Compound & Symmetry & Functional & Permittivity at 633 nm (ε1) & Permittivity at 633 nm (ε2) \\
\hline
Pd6GaAl & P4/mmm & r2SCAN & -1.4 & 34 \\
Ga5Ir2Sc5 & Immm & r2SCAN & 4.4 & 19 \\
AuCa2Zn3 & Fmmm & r2SCAN & -14 & 8.3 \\
RhCuGa4 & I41/amd & r2SCAN & -11 & 11 \\